At the r2SCAN meta-GGA level, Al-site Ge in alpha-Al2O3 in R-3c (net spin 0 μB at charge +1 and 1 μB at charge 0) (remark: one charge is never the lowest (negative U); such values missed their lab check) shows a relaxation energy (charge +1, from the geometry of charge 0) of 2.00 eV, a Huang Rhys factor (charge +1, from the geometry of charge 0) of 28, an effective phonon energy (charge +1, along the +1/0 configuration coordinate) of 65 meV, an effective phonon energy (charge 0, along the +1/0 configuration coordinate) of 61 meV and an emission width at 0 K (hole capture at charge 0) of 0.84 eV.
According to DD-r2SCAN, Ti-site Au in rutile TiO2 (net spin 0 μB at charge -1 and 1 μB at charge -2) (remark: depends on the cell's size; a lower state was found; such values missed their lab check) has a relaxation energy (charge -1, from the geometry of charge -2) of 1.07 eV, a Huang Rhys factor (charge -1, from the geometry of charge -2) of 19, an effective phonon energy (charge -1, along the -1/-2 configuration coordinate) of 49 meV, a relaxation energy (charge -2, from the geometry of charge -1) of 0.95 eV, a Huang Rhys factor (charge -2, from the geometry of charge -1) of 19 and an effective phonon energy (charge -2, along the -1/-2 configuration coordinate) of 43 meV.